Calculated properties

Within revPBE, LaB₅P (space group P4mm, #99) is found to have an electronic DOS in a window of about ±0.2 eV centered on the Fermi energy of 0.275 states/eV per atom. Within PBE, Pb₂Cd₂CuAu (1 1 0) (space group F222, #22) (4.8 Å thin film) (remark: doubtful) is found to have an electronic DOS in a window of about ±0.2 eV centered on the Fermi energy of 0.444 states/eV per atom. BiAs (space group C2/m, #12) was studied in PBEsol (remark: doubtful), where its electronic DOS in a window of about ±0.2 eV centered on the Fermi energy equals 0.096 states/eV per atom. Within optB86b-vdW, the (110) surface of LiBi (space group P4/mmm) (11.8 Å film) is found to have an electronic DOS in a window of about ±0.2 eV centered on the Fermi energy of 0.400 states/eV per atom. Within revPBE, Sn₄Pd (space group Ccce, #68) is found to have an electronic DOS in a window of about ±0.2 eV centered on the Fermi energy of 0.354 states/eV per atom. Within r²SCAN, Si₂CGe (112̄0) (space group P3m1, #156) (5.2 Å thin film) is found to have an electronic DOS in a window of about ±0.2 eV centered on the Fermi energy of 0.133 states/eV per atom. Within LDA+SOC, a freestanding sheet of AlCuSe₂ (space group Amm2, #38) (thickness 1 layer) is found to have an electronic DOS in a window of about ±0.2 eV centered on the Fermi energy of 0.204 states/eV per atom. The (010) surface of orthorhombic NiGe (space group Pnma) (6.9 Å film) was studied in WC, where its electronic DOS in a window of about ±0.2 eV centered on the Fermi energy equals 0.468 states/eV per atom. ordered W₀.₂₅Mo₀.₇₅C (space group Imm2, #44) was studied in r²SCAN, where its electronic DOS in a window of about ±0.2 eV centered on the Fermi energy equals 0.178 states/eV per atom. Within PBE+D3(BJ), a freestanding sheet of Bi₂Cu₃ (space group P3̄m1, #164) (3 monolayers) (remark: doubtful) is found to have an electronic DOS in a window of about ±0.2 eV centered on the Fermi energy of 0.414 states/eV per atom. Within PBE, the (111) surface of AuCu3-type YIn3 (space group Pm-3m) (7.9 Å film) (remark: doubtful) is found to have an electronic DOS in a window of about ±0.2 eV centered on the Fermi energy of 0.621 states/eV per atom. Within optB88-vdW, ZrMg (112̄0) (space group R3̄m, #166) (9.1 Å thin film) is found to have an electronic DOS in a window of about ±0.2 eV centered on the Fermi energy of 0.893 states/eV per atom. PtAl (space group P4/mmm) was studied in WC, where its electronic DOS in a window of about ±0.2 eV centered on the Fermi energy equals 0.345 states/eV per atom and its average electron speed at the Fermi level equals 8.842 10⁵ m/s. Within PBEsol, Pb₂CdHg₂Ni (space group R3̄m, #166) is found to have an electronic DOS in a window of about ±0.2 eV centered on the Fermi energy of 0.469 states/eV per atom. Within r²SCAN, the (100) surface of Ca2CuO2Cl2 (space group I4/mmm) (3.8 Å film) is found to have an electronic DOS in a window of about ±0.2 eV centered on the Fermi energy of 0.186 states/eV per atom. Within PW91, a freestanding sheet of TaZr₃Te₈ (space group P2/m, #10) (thickness 1 layer) (remark: doubtful) is found to have an electronic DOS in a window of about ±0.2 eV centered on the Fermi energy of 0.484 states/eV per atom. A freestanding sheet of HfTe₂ (space group P3̄m1, #164) (2 monolayers) was studied in RPBE, where its electronic DOS in a window of about ±0.2 eV centered on the Fermi energy equals 0.263 states/eV per atom. Within PBE, Pt₄Ir (0 0 1) (space group I4/m, #87) (3.9 Å thin film) is found to have an electronic DOS in a window of about ±0.2 eV centered on the Fermi energy of 1.552 states/eV per atom. A freestanding sheet of Mo₂TaS₅Se (space group Cm, #8) (2 monolayers) was studied in optB88-vdW, where its electronic DOS in a window of about ±0.2 eV centered on the Fermi energy equals 0.359 states/eV per atom. Zr₂Hf₂CN₃ (112̄0) (space group R3m, #160) (6.4 Å thin film) was studied in r²SCAN (remark: doubtful), where its electronic DOS in a window of about ±0.2 eV centered on the Fermi energy equals 0.444 states/eV per atom. AgW₃Ta (0 1 0) (space group Cm, #8) (9.1 Å thin film) was studied in r²SCAN, where its electronic DOS in a window of about ±0.2 eV centered on the Fermi energy equals 0.743 states/eV per atom. A freestanding sheet of WTaS₄ (space group Pmma, #51) (thickness 1 layer) was studied in PBE+D3(BJ), where its electronic DOS in a window of about ±0.2 eV centered on the Fermi energy equals 0.411 states/eV per atom. NiTeSe (space group P3m1) was studied in PBEsol, where its electronic DOS in a window of about ±0.2 eV centered on the Fermi energy equals 0.479 states/eV per atom and its average electron speed at the Fermi level equals 5.597 10⁵ m/s. PdPtSi₂ (space group Pmc2₁, #26) was studied in LDA, where its electronic DOS in a window of about ±0.2 eV centered on the Fermi energy equals 0.247 states/eV per atom. Pd₄S (space group P4̄2₁c, #114) was studied in PBE, where its electronic DOS in a window of about ±0.2 eV centered on the Fermi energy equals 0.516 states/eV per atom. Within PBE, TaTiSiGe (0 1 0) (space group Cm, #8) (5.4 Å thin film) is found to have an electronic DOS in a window of about ±0.2 eV centered on the Fermi energy of 0.840 states/eV per atom. The (110) surface of rock-salt HfN (space group Fm-3m) (19.3 Å film) was studied in LDA, where its electronic DOS in a window of about ±0.2 eV centered on the Fermi energy equals 0.394 states/eV per atom. Within PBEsol, the (11-20) surface of PdAg3 (space group P-6m2) (8.5 Å film) (remark: doubtful) is found to have an electronic DOS in a window of about ±0.2 eV centered on the Fermi energy of 0.549 states/eV per atom. Within revPBE, ZrNiSi2 (space group Pmn21) is found to have an electronic DOS in a window of about ±0.2 eV centered on the Fermi energy of 0.282 states/eV per atom. The (100) surface of YCuAs2 (space group P4/nmm) (3.9 Å film) was studied in PBE (remark: doubtful), where its electronic DOS in a window of about ±0.2 eV centered on the Fermi energy equals 0.214 states/eV per atom. Within PBEsol, BaZn2Sn2 (space group P4/nmm) is found to have an electronic DOS in a window of about ±0.2 eV centered on the Fermi energy of 0.274 states/eV per atom. Within PBEsol, Ti3SeS2 (space group Cm) (remark: doubtful) is found to have an electronic DOS in a window of about ±0.2 eV centered on the Fermi energy of 0.190 states/eV per atom.